Calculated properties

compound & space group & theory & remark & LiLuRhSb–NaLuRhSb mixing energy (F$\bar{4}$3m endmembers as reference) [meV/atom] \\
\hline
NaLi$_{2}$Lu$_{3}$Rh$_{3}$Sb$_{3}$ & No. 44 & WC & doubtful: it includes the strain energy of another functional's geometry & 4.751 \\